| crystal | symmetry | functional | result |
|---|---|---|---|
| Ni9InAl2 | P4/mmm, tetragonal | DFT-r2SCAN | imaginary part of the interband dielectric function at 3 eV 8.9; imaginary part of the interband dielectric function at 5 eV 7.7 |
| La3GaN | Pm-3m, cubic | r2SCAN+rVV10 | imaginary part of the interband dielectric function at 3 eV 7.1; imaginary part of the interband dielectric function at 5 eV 8.6 |
| Ta6CrAl | Pm-3, cubic | DFT-r2SCAN | imaginary part of the interband dielectric function at 0.5 eV 81; imaginary part of the interband dielectric function at 0.75 eV 60; imaginary part of the interband dielectric function at 1 eV 49; imaginary part of the interband dielectric function at 1.25 eV 49; imaginary part of the interband dielectric function at 1.5 eV 47; imaginary part of the interband dielectric function at 2 eV 31 |
| Ca2Ga | Pnma, orthorhombic | DFT-r2SCAN | imaginary part of the interband dielectric function at 3 eV 5.4; imaginary part of the interband dielectric function at 5 eV 3.3 |